Computed values

HSE run on BaSr2Mg (#99) finished: near-Fermi-level density of states (DOS, window half-width ≈ 0.4 eV) = 0.995 states/eV per atom
SevenNet-l3i5 (machine-learned potential) run on ordered Sr0.5Ca0.5SeS (#30) finished: Voigt–Reuss–Hill shear modulus = 23.05 GPa, VRH-averaged elastic modulus E = 58.78 GPa, max. Γ phonon freq. (computed cell) = 353.8 cm⁻¹, mixing enthalpy with respect to P4/nbm SrCaSe4 and P4/nbm SrCaS4 = 14.59 meV atom⁻¹, Poisson's ratio (Hill) = 0.275, v_L (polycrystal) = 4.332 km/s